DFT results

According to BLYP, the Nb4O5(001) surface [P42/nmc] (9.6 Å thick film) has a DOS near E_F (about ±0.2 eV) of 0.384 states/eV per atom.
According to vdW-DF-C09, the point defect Fe_{Cr} in BaCrS2 [P4/nmm] (1-in-8 replacement) (remark: doubtful: it includes the strain energy of another functional's geometry) has a substitution energy of 0.52 eV.
According to r2SCAN+rVV10, the RbSb(100) surface [P212121] (10.8 Å thick film) has a surface energy σ of 0.42 J/m².
According to OFR2, the hcp calcium(0001) surface (9.6 Å thick film) has a surface energy σ of 0.50 J/m².